First-principles data

[r2SCAN] gallium(III) arsenide (GaAs) in F4̄3m, Ni on Ga's site at the As core of the perfect 60° dislocation, Burgers vector 1/2⟨110⟩, line along ⟨110⟩, glide plane (111), core structure: glide set, with a 5/7 ring and a single period, one defect per 16.0 Å of line (remark: not checked against measurements; includes the potential of a charged line, which depends on the cell; an electronic state is unsure): transition level above the bulk valence band (+1/-1, at the core) = 0.53 eV
[DD-PBE0] Cl on O's site in amorphous In-Ga oxide (In:Ga = 1:5) (remark: a learned potential made the glass; not checked against measurements; the sites that gave a value needn't be typical): standard deviation over sites of the Fermi level, counted upwards from the conduction band minimum, at which the ion takes two electrons and parts into a neutral O vacancy and a distant ion (charge +1) = 0.31 eV
[RPBE at r2SCAN's lattice] cubic Sc2O3 in Ia-3, vacancy of Sc next to interstitial H, charge 0, C1 symmetry, local vibrational mode: the 3rd highest of 4, mainly a stretch of O-O (remark: its lab check passed, but had no case like this): harmonic wavenumber = 796 cm-1
[HISS] α-aluminium oxide, Va_O–Y_Al complex, total spin moment of 1 μB in the +1 charge state and 0 μB in the 0 charge state (remark: such barriers missed their lab check, and real ones can be far lower): classical capture barrier from the configuration-coordinate curves (electron capture at charge +1) = 1.63 eV, Marcus capture barrier (electron capture at charge +1) = 1.37 eV, classical capture barrier from the configuration-coordinate curves (hole capture at charge 0) = 2.09 eV, Marcus capture barrier (hole capture at charge 0) = 2.04 eV
[r2SCAN+rVV10 on rev-vdW-DF2 geometries] pristine Ti(0001), ordered monolayer of the phosphonic acid C8H19O3P (R-PO(OH)2 → RPO3H* + ½ H2, R = octyl), packing density 4.49 molecules/nm², 1 per supercell (remark: not checked against measurements; r2SCAN+rVV10's magnetism here may be an artefact; without spin, though the layer may be magnetic): reaction energy per molecule (from the uncoated surface and the gas, negative if favourable) = -4.80 eV
[harmonic transition-state theory on r2SCAN+rVV10//rev-vdW-DF2] reaction Sc(cyclo[C(CH2)CHCHCHCH])(MeCp)* → Sc(MeCp)* + cyclo[C(CH2)CHCHCHCH]* on Sc/Si-terminated ScSi(010) (axes c < a < b) (remark: the same calculation in rev-vdW-DF2 missed its lab check on barriers; DFT didn't follow the whole path): log10 of the forward rate constant in s⁻¹ (200 °C) = -3.7, log10 of the forward rate constant in s⁻¹ (300 °C) = -0.6, log10 of the forward rate constant in s⁻¹ (400 °C) = 1.6, log10 of the backward rate constant in s⁻¹ (300 °C, per site at unit coverages) = 5.0
[RPBE] diffusion of the interstitial F along the coincidence interface of tetragonal WSi2(110) with Ti-terminated TiN(111), lattices matched 4:9 by surface cells, in-plane rotation 0.2°, TiN lattice strained to fit by 1.2% and 0.4% (remark: the same calculation in r2SCAN missed its lab check; an idealized interface): migration barrier (along [-111]) = 1.39 eV, migration barrier (in the plane, perpendicular to [-111]) = 1.39 eV, migration barrier in the easiest direction minus the bulk's = 1.12 eV, migration barrier in the easiest direction minus the bulk's, plus the segregation energy = -2.98 eV
[RPBE//rev-vdW-DF2] reaction Al(CH3)* → Al* + CH3* on Al-terminated Al3Ti(110) precovered with 5.7 Al(CH3) per nm², slab area 1.4 × 10⁻¹⁴ cm² per cell (remark: the layer rearranges into a lower form than its reference; the layer has a lower arrangement that the search missed; the barrier may be too high, as the path starts above the reactants' lowest state; the saddle has no imaginary mode on a rigid slab; the search may have missed a lower arrangement of the layer): reverse activation barrier from the separately adsorbed products = 0.63 eV